crystal; symmetry; functional; result; measured
SiO4H4; I4_1/a, tetragonal; r2SCAN+rVV10; E_form -1.69 eV atom⁻¹; SiO4H4 (phase not stated): formation enthalpy = -340.6 kcal/mol (298 K)
Ta2AgNaO6; R-3, rhombohedral; DFT (r2SCAN); V/N 13.2 Å³ per atom; -
β-gallium selenide; -; r2SCAN+rVV10; E_form -0.68 eV atom⁻¹; GaSe (phase not stated): formation enthalpy = -38.5 kcal/mol (298 K)
Cr2Mg3N6; P1, triclinic; DFT (r2SCAN); "density ρ 3.02 g/cm³; energy relative to the most stable decomposition products 224 meV per atom; atomisation energy per atom 4.29 eV atom⁻¹"; -
Os2SrB2; I4/mmm, tetragonal; DFT (r2SCAN); "shear modulus 47 GPa; Young modulus 124 GPa"; -
potassium lutetium tetrafluoride; P2_1/m, monoclinic; hybrid DFT (HSE06); calculated E_gap 9.30 eV; -
monoclinic iron(III) niobate; P2/c, monoclinic; r2SCAN+U; calculated E_gap 2.73 eV; optical gap = 2.04 eV (monoclinic, powder, diffuse reflectance)
cesium silver antimony bromide double perovskite; Fm-3m, cubic; DFT (r2SCAN); V/N 35.5 Å³ per atom; -